Calculated properties

## additional B atom in a-Ti42Si8N50, in one cell, at the most stable site, with nearby atoms Si 1.91, Si 1.98, Ti 2.16, Ti 2.28, Ti 2.34, Ti 2.35 Å away, without zero-point energy
PBEsol on rescaled r2SCAN geometries results
remark: not checked against measurements; a learned potential made the glass
dissolution energy at the most stable site, per atom, with α-rhombohedral B as reference: -1.13 eV

## additional F atom in a-Ta50Si20N30, not ZPE-corrected, mean across cells
RPBE on rescaled r2SCAN geometries results
remark: not checked against measurements; a most stable site has a host atom moved to another place, and a lower one may have been missed; the glass itself settled at a site, which makes this unsure; a learned potential made the glass
E_sol (most stable site, per atom, vs. F2 gas): -2.77 eV